chd adsorbed on Ru(0001) precovered with 9.8 O per nm², 1.02 nm² cell, chd: 1,3-cyclohexadiene
functional: rev-vdW-DF2
remark: the layer rearranges into a higher form than its reference, and a lower one may exist
shortest C-Ru distance (adsorbate C, surface Ru): 2.20 Å
maximum C-C bond length within the adsorbate: 1.54 Å